r2SCAN+rVV10 predicts that the reaction RuCpEt(CO)2 → C9H9O2Ru* + H* (by C-H scission; RuCpEt(CO)2 = dicarbonyl(cyclopentadienyl)(ethyl)ruthenium) at a full inhibitor layer of butanethiol (bound by BuSH → C4H9S* + ½ H2; 5.7 per nm²), less one molecule per cell, on clean (0001) facet of Ru (surface cell area 1.57 nm²) (remark: not checked against measurements) has a ΔE$_{r}$ for forming the adsorbed products from the non-interacting reactants of 0.01 eV.
RPBE//rev-vdW-DF2 predicts that the reaction MoOI2* → MoI2* + O* on Mo(321) (remark: this method puts whole depositions too far uphill; a bond is so stretched that an adsorbate may be little more than its pieces) has a ΔE of reaction with adsorbates at infinite separation of -0.38 eV.
rev-vdW-DF2//r2SCAN+rVV10 gives the reaction [C2H3O2]* + Ru(tmm)(CO)3 → [C2H3O2]Ru(tmm)(CO)2* + CO (Ru(tmm)(CO)3 = tricarbonyl(trimethylenemethane)ruthenium) at a full inhibitor layer of acetic acid (bound by AcOH + OH* → C2H3O2* + H2O; 3.4 per nm²) on amorphous SiO$_{2}$ surface with an OH density of 4.1 nm⁻² (surface cell area 1.45 nm²) (remark: not checked against measurements; one patch of a glass that a learned potential made; the slab has a lower form) a ΔE$_{r}$ for forming the adsorbed products from the non-interacting reactants of 0.82 eV and a ΔE$_{rxn}$ (separated reactants → separated products) of 0.96 eV.
rev-vdW-DF2//r2SCAN+rVV10 predicts that the reaction SiMe3(NMe2) → C5H14NSi* + H* (by C-H scission; SiMe3(NMe2) = (dimethylamino)trimethylsilane) on bare CoSi2(111), ending in a Si-Co-Si trilayer (1.10 nm² cell) (remark: not checked against measurements) has a ΔE$_{r}$ for forming the adsorbed products from the non-interacting reactants of -0.80 eV.
rev-vdW-DF2 gives the dissociation of adsorbed CH$_{3}$CH into adsorbed CH$_{3}$C and H on Ir(111) (remark: not checked against measurements) a ΔE of reaction with adsorbates at infinite separation of -0.97 eV.
HSE06-D3(BJ)//r2SCAN+rVV10 gives the reaction Si2Cl6 → SiCl3* + SiCl3* (dissociative adsorption; SiCl3 = trichlorosilyl) on bare β-Si3N4(0001) (cell area 1.50 nm²) (remark: not checked against measurements; other bonds change too) a reaction energy relative to the separated reactants of -5.79 eV.